According to vdW-DF2, ZnTi4GeC2 (P-6m2) has a density of states within about 0.2 eV of the Fermi level of 0.534 states/eV per atom.